First-principles data

compound; system; functional; remark; common logarithm of the defect's diffusion coefficient in cm² s⁻¹, charge state +2, 100 °C; common logarithm of the defect's diffusion coefficient in cm² s⁻¹, charge state +2, 200 °C; common logarithm of the defect's diffusion coefficient in cm² s⁻¹, charge state +2, 300 °C; common logarithm of the defect's diffusion coefficient in cm² s⁻¹, charge state +2, 400 °C
O vacancy in low-density a-InGaZnO4 (density 4.75 g/cm³); 168-atom sample no. 1; r2SCAN + transition-state theory; "a learned potential made the glass; not checked against measurements"; -20.4; -16.4; -13.8; -12.0